Calculated properties

With r²SCAN, we obtain for TiIrPtZn (space group I-4m2) a principal component of the electric field gradient at the titanium site of -1.05 ×10²¹ V/m², a Ti quadrupolar asymmetry parameter ηQ of 0.00, a magnitude of CQ(Ti) of 6.27 MHz, a highest Ti NQR frequency of 1.34 MHz, a principal component of the electric field gradient at the zinc site of -0.67 ×10²¹ V/m² and a Zn quadrupolar asymmetry parameter ηQ of 0.00.